Computed values

| compound | system | theory | remark | result |
|---|---|---|---|---|
| m-HfO2 | C at the O position paired with F at the O position (CO–FO), charge 0, spin 1/2, on the O site with 4 Hf at a mean 2.20 Å and the O site with 3 Hf at a mean 2.08 Å, about C1 symmetry, nucleus: C with 4 Hf at 2.18 to 2.24 Å, part of the defect and with the most spin | PBEsol on HSE06 geometries | this charge is never the stable one | isotropic ¹³C hyperfine coupling constant 27.6 MHz; dipolar ¹³C hyperfine coupling constant T (A∥ = a_iso + 2T) 52.5 MHz; Voronoi spin population of the atom 0.624 electrons |
| reaction Al(N(CH3)2)(Cp)* → Al(N(CH3)2)* + (Cp)* on Al-terminated γ-TiAl(110) | - | harmonic transition-state theory on rev-vdW-DF2 | this method missed its lab check on barriers | log10 of the forward rate coefficient in s⁻¹ at 200 °C 5.0; log10 of the forward rate coefficient in s⁻¹ at 300 °C 6.5; log10 of the forward rate coefficient in s⁻¹ at 400 °C 7.6; base-10 logarithm of the per-site reverse rate constant in s⁻¹ at 300 °C and unit coverages 12.0 |
| gaseous Zr(N(CH3)2)4 | - | PBE0-D3(BJ) | - | center-to-ligand Zr-N distance 2.051 Å; IAO atomic charge at the Zr centre 1.39 e; partial atomic charge of the central Zr by Bader partitioning 2.39 e |
| a 5-layer stack of WS2 in AbA BaB AbA BaB AbA stacking | sites lettered from the bottom, anions in capitals | rev-vdW-DF2 with spin-orbit coupling | not checked against measurements | valence-band maximum (VBM) at Γ vs. vacuum above the slab -5.367 eV; projected weight of the highest-energy valence band state on layer 1 from the bottom 6 %; projected weight of the highest-energy valence band state on layer 2 from the bottom 26 %; projected weight of the highest-energy valence band state on layer 3 from the bottom 37 %; projected weight of the highest-energy valence band state on layer 4 from the bottom 26 %; projected weight of the highest-energy valence band state on layer 5 from the bottom 6 % |
| RhCl(CO)···HCl precursor complex on the gas-phase oxidative-addition pathway to RhHCl2(CO) | triplet state | ωB97X-D3(BJ) | - | length of the Cl–H bond that is cleaved in the reaction 1.31 Å; Cl-H MBO (bond broken on reaction) 0.87; rhodium–chlorine distance for the bond that the reaction forms 2.76 Å; Mayer bond order for the rhodium–chlorine bond established in the course of the reaction 0.29; rhodium–hydrogen distance for the bond that the reaction forms 2.64 Å; Mayer bond order for the rhodium–hydrogen bond established in the course of the reaction 0.00 |
| elementary step (CH3)2NNH2(ad) → N(CH3)2(ad) + NH2(ad) on ε-TaN(10-11) terminated by N atoms | - | harmonic transition-state theory on RPBE//rev-vdW-DF2 | - | log10 of the forward rate coefficient in s⁻¹ at 200 °C 10.6; log10 of the forward rate coefficient in s⁻¹ at 300 °C 11.1; log10 of the forward rate coefficient in s⁻¹ at 400 °C 11.5; base-10 logarithm of the per-site reverse rate constant in s⁻¹ at 300 °C and unit coverages -19.6; common logarithm of the reaction probability per molecule striking the surface from the gas at 300 °C -0.2 |
| Si0.5Ge0.5(100), with OH on each dimer's Si and H on its Ge, on alternate sides of the row, after replacing 3.3 OH per nm² by Cl | removal of one surface atom as GeCl4(g), A = 1.23 nm² per surface cell | rev-vdW-DF2//r2SCAN+rVV10 | not checked against measurements; an upper bound; one random arrangement of the alloy | ΔE_removal at the most favorable site found, with any ligands drawn from the surface 7.63 eV |
| amorphous phase of Si2N2O | reaction Si-N + NH3 → Si-NH2 + H-N of one molecule with one Si-N bond, in the pre-reaction complex at one representative 1.72 Å Si–N bond, attacked Si coordinated by 4 N, leaving N by 3 Si at 118° and 128° to that bond | r2SCAN+rVV10 | a learned potential made the glass | interatomic distance from the attacked Si center to the leaving-group N 1.76 Å; d(Si–N) between the attacked atom and the N from the molecule 2.10 Å; distance between the N of the molecule and the transferred H 1.02 Å; distance d(N–H) between the leaving and transferred atoms 2.80 Å |
| reaction Mo((CH3)3CN)2(N(CH3)2)2* + H* → Mo((CH3)3CN)2(N(CH3)2)* + HN(CH3)2* on Si-terminated tetragonal MoSi2(112) | - | harmonic transition-state theory on RPBE//rev-vdW-DF2 | the barrier may be far too high, as the path may not begin at the reactant's lowest pose | common logarithm of the rate constant of the forward reaction in s⁻¹ per site, at 200 °C and unit coverages -2.3; common logarithm of the rate constant of the forward reaction in s⁻¹ per site, at 300 °C and unit coverages 0.5; common logarithm of the rate constant of the forward reaction in s⁻¹ per site, at 400 °C and unit coverages 2.5; base-10 logarithm of the per-site reverse rate constant in s⁻¹ at 300 °C and unit coverages -10.5 |
| Ir(111)-(2×2) with 0.25 ML of O in fcc sites | C atom (in C9H15Pt; bonded to 3 H and Pt; 4.0 Å above the adsorbate-free surface's top heavy atom; one of 2 alike) of the adsorbed product of the step Pt(MeCp)Me3 → C9H15Pt* + H* (Pt(MeCp)Me3 dissociates at a C-H bond of the ring's methyl), areal coverage of 0.98 per square nanometer | r2SCAN ΔSCF on r2SCAN+rVV10 geometries | its lab check passed, but had no case like this; the product may have lower forms; a charge-transfer final state, so the main line may lie higher | EB(C 1s) (EF = 0, calibrated to one experimental line) 283.91 eV |
| amorphous In-Ga mixed oxide with a molar In-to-Ga ratio of 3:1 | O atom (neighbours Ga at 1.91 Å (which has 4 O), Ga at 1.98 Å (4 O), In at 2.23 Å (5 O), In at 2.27 Å (5 O)), pristine structure from quench run 1, 1 eV line broadening, absolute energy scale set by the measured peak of ZnO | LAK with a full core hole on r2SCAN geometries | not checked against measurements; a learned potential made the glass | cross section at the 1st of 2 maxima in the O K-edge NEXAFS spectrum 1.19 Mb; X-ray absorption cross-section σ at the 2nd of 2 O K-edge peaks 0.82 Mb |
| Si(111), with one F on each top Si atom | etch step (*Si)SiF3 + F2(g) → *SiF + SiF4(g) (F2 breaking the last Si-Si back bond; once the site has reacted with 2 F2), 1.15 nm² cell | HSE06-D3(BJ)//r2SCAN+rVV10 | not checked against measurements; an adsorbed atom starts beneath the surface; other bonds change too; the product probably lies well above its usual form | ΔE_rxn (separated reactants → separated products) -6.80 eV |